Computed values

[PET-OMat-S (machine-learned potential)] trigonal HfTiMoN3 in #156, -1.5% isotropic strain within the (11-20) plane: E_strained − E_unstrained = 4.645 meV atom⁻¹, direction-averaged in-plane stress σ_ip (positive for tension) = -4.821 GPa